formula  method  remark  result
P4/nmm BiOF(001) on Cmce BaB2Se6(001)  r2SCAN+rVV10  -  work of interfacial separation 0.32 J/m²; minimum interfacial distance 2.67 Å; interface dipole barrier -0.71 eV
Fm-3m Th(111) on I41/amd HfSiO4(110)  r2SCAN+rVV10  this method failed a lab check: work of separation  work of interfacial separation 1.51 J/m²